DFT results

Crystal & Symmetry & Theory & Remark & E$_{f}$ [eV/atom] & experiment \\
\hline
ordered GaI$_{0.5}$Cl$_{0.5}$Br$_{2}$ & P1 & r²SCAN+D3(BJ) & - & -1.05 & - \\
ordered GaSbTe$_{2.5}$Se$_{0.5}$ & Cm & r²SCAN+D3(BJ) & - & -0.26 & - \\
Ga2InN2As & P3m1 & SOGGA & - & -0.07 & - \\
Ba$_{3}$O$_{9}$Sc$_{2}$Zr & P$\bar{3}$m1 & MACE-MPA-0 (machine-learned potential) & - & -3.08 & - \\
HfNb3Ga2N2 & P3m1 & DFT-LDA & doubtful: it includes the strain energy of another functional's geometry & -1.03 & - \\
CGa$_{2}$O & P$\bar{4}$m2 & r2SCAN meta-GGA & - & -0.73 & - \\
Cd$_{3}$HgTe$_{6}$Zn$_{2}$ & P3m1 & vdW-DF-C09 & - & -0.24 & - \\
CdO & Fm-3m & r2SCAN meta-GGA & - & -1.26 & formation enthalpy -258.2 kJ/mol (fcc, 298 K) \\
ordered Cd$_{0.25}$Hg$_{0.5}$Zn$_{0.25}$Te & R3m & PET-OMat-S (machine-learned potential) & - & -0.30 & - \\
Cs3O4F & I4/mmm & r2SCAN meta-GGA & - & -1.31 & - \\
Be2Si2P3Sb & C2 & DFT (PBEsol) & - & -0.22 & - \\
ordered In$_{0.2}$Ga$_{0.8}$As$_{0.2}$Sb$_{0.8}$ & R3m & SCAN & doubtful: it includes the strain energy of another functional's geometry & -0.16 & - \\